B3AlNAsP2 [Pm, monoclinic] | DFT-r2SCAN | hole effective mass mh* harmonically averaged over directions: 0.323 mₑ | G_VRH: 127.4 GPa | aggregate Young's modulus Y (VRH): 300.4 GPa | ΔE_mix vs. Amm2 B3AlNP3 and Amm2 B3AlNAs3: 23.30 meV/atom | polycrystalline Poisson's ratio ν (Hill average): 0.179 | longitudinal sound velocity vl (polycrystalline): 9.551 km s⁻¹
In2GaSb3 [C2/m, monoclinic], Cd substituting for Ga (Cd_Ga), 1-in-4 replacement | DFT-HSE06 | D(E) averaged from about 0.4 eV below to about 0.4 eV above EF: 0.305 states/eV per atom
(001)-oriented RuAsTe surface [P2_1/c, monoclinic], t_film = 11.7 Å | DFT-HSE06 (remark: doubtful) | work function Φ: 4.69 eV
TiMoCN [P-3m1], neutral Ti vacancy (next to 6 C), 32-atom cell | DFT-HSE06 | D(E) averaged from about 0.4 eV below to about 0.4 eV above EF: 0.209 states/eV per atom
TaSn3S8 [P-3m1, trigonal], neutral vacant S site (Va_S) (site 1 of 4), 36-atom supercell | r²SCAN+D3(BJ) | D(E) averaged from about 0.4 eV below to about 0.4 eV above EF: 0.168 states/eV per atom
In3AsSb2 [Cm], neutral Sb interstitial, 24-atom cell, from the pure elements | vdW-DF2 (remark: doubtful: it includes the strain energy of another functional's geometry) | ΔEf: 3.69 eV
In7AlSb8 [P1, triclinic], neutral vacant Sb site (Va_Sb) (site 4 of 8), 32-atom supercell, referenced to the pure elements | DFT-HSE06 (remark: doubtful: it includes the strain energy of another functional's geometry) | ΔEf: 3.32 eV
LuAG (LuAG), Ti substituting for Lu (Ti_Lu), 1-in-12 replacement | DFT-HSE06 | a: 11.88 Å | mean dopant-site bond length (CN = 8): 2.270 Å | volumetric strain based on volume per atom: -0.714 %
CaRhN [P4_2/mmc, tetragonal], Ir substituting for Rh (Ir_Rh), 1-in-8 replacement | r²SCAN+SOC | energy of substitution: -0.19 eV
IrNi4Zn5 [P4/mmm], (110) surface, 8.3 Å film | DFT-PBEsol | mean NN distance: 2.468 Å | separation of the film's two opposite outermost atomic planes: 6.680 Å | min. internuclear distance: 2.424 Å
Ti6Ga2C [Fm-3m] | mBEEF | total magnetic moment per atom: 0.36 μB per atom
(11-20)-oriented Ag6Cu surface [R-3, rhombohedral], t_film = 11.2 Å | DFT-HSE06 (remark: doubtful: it includes the strain energy of another functional's geometry) | specific surface energy: 0.96 J/m²
ZrNbCN [P3m1, trigonal], Ta substituting for Zr (Ta_Zr) (site 3 of 3), 1-in-12 replacement | DFT-r2SCAN | D(E) averaged from about 0.4 eV below to about 0.4 eV above EF: 0.276 states/eV per atom
Cr2Fe [Fmmm] | DFT-PBEsol | bulk elastic modulus: 260 GPa
(11-20)-oriented Ge2Si7C surface [R3m, rhombohedral], t_film = 7.5 Å | vdW-DF | calculated VBM–CBM gap: 0.00 eV
(11-20)-oriented MgCd2ZnS4 surface [R3m, rhombohedral], t_film = 10.0 Å | GAM | electron affinity (EA): 3.79 eV
HfMnInS3 [Cmcm, orthorhombic], neutral vacant In site (Va_In), 36-atom supercell, referenced to the pure elements | DFT-HSE06 (remark: not the ground state; doubtful: it includes the strain energy of another functional's geometry) | ΔEf: -0.63 eV
(10-10)-oriented LaVN2 surface [P3_121, trigonal], t_film = 11.2 Å | PBEsol+DMFT | largest persistent d-electron local moment in the paramagnet: 1.006 Bohr magnetons | max. instantaneous d moment: 1.932 Bohr magnetons
(010)-oriented MgZnS2 surface [Pnma, orthorhombic], t_film = 9.1 Å | DFT-HSE06 | calculated minimum direct band gap: 3.425 eV
(010)-oriented Ga2AlP3 surface [Cc, monoclinic], t_film = 11.6 Å | DFT-PBEsol | E_vac − E_VBM: 5.44 eV
MgGeF4 [P1, triclinic], nanosheet, number of layers: 1 | rVV10 | energy of cleavage: 0.43 J/m²
BaLaNiRuO6 [I-4], (100) surface, 11.1 Å film | r²SCAN+rVV10 | total magnetic moment per atom: 0.50 μB per atom
Pd2Sn [P-62m, hexagonal] | DFT-PBEsol | D(E) averaged from about 0.4 eV below to about 0.4 eV above EF: 0.314 states/eV per atom
(001)-oriented ScNbB3 surface [Cmcm, orthorhombic], t_film = 10.9 Å | DFT-HSE06 | D(E) averaged from about 0.2 eV below to about 0.2 eV above EF: 0.292 states/eV per atom
Sc3Hf2N4 [C2/m] | DFT-r2SCAN | D(E) averaged from about 0.2 eV below to about 0.2 eV above EF: 0.306 states/eV per atom
Hf2TlC MAX phase | vdW-DF-C09 | D(E) averaged from about 0.4 eV below to about 0.4 eV above EF: 0.274 states/eV per atom
Cu2HfSe3 [P2_1/m, monoclinic] | DFT-PBEsol (remark: doubtful: the gap is so narrow that the bands may be inverted) | CBM effective mass: 0.72 mₑ
Au8Ga2Sb [C2/m], (110) surface, 11.2 Å film | DFT-r2SCAN (remark: doubtful: it includes the strain energy of another functional's geometry) | specific surface energy: 0.44 J/m²
vanadium pentoxide (V2O5) [C2/m, monoclinic], N substituting for O (N_O) (3-fold site), 1-in-20 replacement | r²SCAN+rVV10 | net magnetic moment of the simulation cell (spin only): 1 Bohr magnetons | maximum site-projected spin moment: 0.686 Bohr magnetons
rutile-type ruthenium dioxide | PBEsol+DMFT | largest persistent d-electron local moment in the paramagnet: 0.668 Bohr magnetons | max. instantaneous d moment: 1.667 Bohr magnetons
NiCu6Zn [P4/mmm, tetragonal], Ag substituting for Cu (Ag_Cu) (site 1 of 2), 1-in-24 replacement | DFT-HSE06 | D(E) averaged from about 0.4 eV below to about 0.4 eV above EF: 0.262 states/eV per atom
ZrTiTe4 [P2/m, monoclinic], neutral vacant Ti site (Va_Ti), 48-atom supercell, referenced to the pure elements | r²SCAN+D3(BJ) | ΔEf: 4.09 eV